DFT results

[QSGW with the vertex] Cu2ZnIn2S5 (No. 8): Eg (QSGW with vertex corrections) = 1.38 eV, vertex-corrected QSGW direct band gap = 1.38 eV
[QSGW with the vertex] spinel Y2CdSe4 (No. 227): Eg (QSGW with vertex corrections) = 2.24 eV, vertex-corrected QSGW direct band gap = 2.24 eV
[QSGW with the vertex] Ga2GeSe (No. 115): Eg (QSGW with vertex corrections) = 1.11 eV, vertex-corrected QSGW direct band gap = 1.11 eV
[QSGW with the vertex] RuPSe (No. 14): Eg (QSGW with vertex corrections) = 0.54 eV, vertex-corrected QSGW direct band gap = 1.20 eV